Simulation summary

According to transition-state theory on RPBE with r2SCAN+rVV10's prefactor, a single Ru adatom on the Mo_0.75Si_0.25 top layer of Mo(110) (remark: not checked against measurements; the added element's arrangement is assumed) has a rate per path of hopping in the easiest direction (25 °C) of 0.0054 s⁻¹, a rate per path of hopping in the easiest direction (100 °C) of 5.0 s⁻¹, a rate per path of hopping in the easiest direction (250 °C) of 12000 s⁻¹ and a rate per path of hopping in the easiest direction (400 °C) of 900000 s⁻¹.

At the transition-state theory on PBEsol with r2SCAN+rVV10's prefactor level, a single Cu adatom on the Ta_0.75Zr_0.25 top layer of Ta(110) (remark: not checked against measurements; the added element's arrangement is assumed) shows a rate per path of hopping in the easiest direction (25 °C) of 5.0 s⁻¹, a rate per path of hopping in the easiest direction (100 °C) of 1100 s⁻¹, a rate per path of hopping in the easiest direction (250 °C) of 530000 s⁻¹ and a rate per path of hopping in the easiest direction (400 °C) of 1.6e+07 s⁻¹.

According to transition-state theory on PBEsol with r2SCAN+rVV10's prefactor, an adsorbed Cu monomer on a pseudomorphic Re double layer on Ru(0001) (remark: not checked against measurements; the added element's arrangement is assumed) has a rate per path of hopping in the easiest direction (25 °C) of 4.9e+09 s⁻¹, a rate per path of hopping in the easiest direction (100 °C) of 1.7e+10 s⁻¹ and a rate per path of hopping in the easiest direction (250 °C) of 6.7e+10 s⁻¹.

According to transition-state theory on r2SCAN+rVV10, Ru_1 on clean TiN(100) (remark: this method missed its lab check on barriers) has a rate per path of hopping in the easiest direction (25 °C) of 750000 s⁻¹, a rate per path of hopping in the easiest direction (100 °C) of 1.4e+07 s⁻¹, a rate per path of hopping in the easiest direction (250 °C) of 4.1e+08 s⁻¹ and a rate per path of hopping in the easiest direction (400 °C) of 2.6e+09 s⁻¹.

At the transition-state theory on r2SCAN+rVV10 with RPBE's prefactor level, a single S adatom on the Co(0001) surface (remark: this method missed its lab check on barriers; only a scale, as the barrier is under 3 kT) shows a rate per path of hopping in the easiest direction (400 °C) of 3.2e+11 s⁻¹.

According to transition-state theory on PBEsol with r2SCAN+rVV10's prefactor, a single H adatom on the Cu(111) surface (remark: the same calculation in r2SCAN+rVV10 missed its lab check on barriers) has a rate per path of hopping in the easiest direction (25 °C) of 6.9e+10 s⁻¹, a rate per path of hopping in the easiest direction (100 °C) of 2e+11 s⁻¹ and a rate per path of hopping in the easiest direction (250 °C) of 7.1e+11 s⁻¹.

At the transition-state theory on r2SCAN+rVV10 level, a single W adatom on two layers of pseudomorphic Ta on W(110) (remark: not checked against measurements; the added element's arrangement is assumed) shows a rate per path of hopping in the easiest direction (25 °C) of 20 s⁻¹, a rate per path of hopping in the easiest direction (100 °C) of 3300 s⁻¹, a rate per path of hopping in the easiest direction (250 °C) of 1.1e+06 s⁻¹ and a rate per path of hopping in the easiest direction (400 °C) of 2.8e+07 s⁻¹.

According to transition-state theory on r2SCAN+rVV10, an isolated Mn adatom on H-passivated Si(111) with one H per top-layer Si atom (remark: this method missed its lab check on barriers; the adatom is metastable, as it's lower once it enters or rearranges the surface; may depend on the cell and k-mesh) has a rate per path of hopping in the easiest direction (25 °C) of 2.5e+08 s⁻¹, a rate per path of hopping in the easiest direction (100 °C) of 1.8e+09 s⁻¹, a rate per path of hopping in the easiest direction (250 °C) of 1.7e+10 s⁻¹ and a rate per path of hopping in the easiest direction (400 °C) of 5.8e+10 s⁻¹.

At the transition-state theory on r2SCAN+rVV10 level, an isolated Au adatom on single-layer WSe2 (remark: this method missed its lab check on barriers; the prefactor is assumed, and may be tenfold off; only a scale, as the barrier is under 3 kT) shows a rate per path of hopping in the easiest direction (25 °C) of 3.6e+12 s⁻¹, a rate per path of hopping in the easiest direction (100 °C) of 5e+12 s⁻¹, a rate per path of hopping in the easiest direction (250 °C) of 8e+12 s⁻¹ and a rate per path of hopping in the easiest direction (400 °C) of 1.1e+13 s⁻¹.

According to transition-state theory on PBEsol with r2SCAN+rVV10's prefactor, a single Cl adatom on the Ag(111) surface (remark: the same calculation in r2SCAN+rVV10 missed its lab check on barriers) has a rate per path of hopping in the easiest direction (25 °C) of 8.1e+10 s⁻¹.

At the transition-state theory on rev-vdW-DF2 level, an isolated Cr adatom on clean Ta-terminated θ-TaN(0001) (remark: the same calculation in r2SCAN+rVV10 missed its lab check on barriers; only a scale, as the barrier is under 3 kT) shows a rate per path of hopping in the easiest direction (250 °C) of 1.4e+11 s⁻¹ and a rate per path of hopping in the easiest direction (400 °C) of 2.6e+11 s⁻¹.